DFT results

| formula | space group | functional | result |
|---|---|---|---|
| La₂LiO₄Rb | R3m, no. 160 | DFT-r2SCAN | cell volume per atom 17.8 A^3/atom |
| GaN: GaN with 1 C and 1 Mg added, and 2 Ga and 1 N removed, in charge state −2, structure d8c690 | - | PBEsol | ΔE vs. initial structure -1.06 eV |
| Cl₄Li₂Mg | Cmmm, no. 65 | DFT-r2SCAN | theoretical density 2.19 g cm⁻³; ΔE vs. competing phases -1 meV atom⁻¹; E_coh 3.55 eV atom⁻¹ |
| NbC on 2.2 nm HfO2 and 0.4 nm SiO2, cap plane with 1 Al, oxygen plane with 3 vacant, contact plane with 4 vacant, second plane with 2 N | - | drift-diffusion with the PBEsol/HSE06 barrier | threshold voltage 0.580 V; channel sheet charge density 2.13 10¹²/cm² |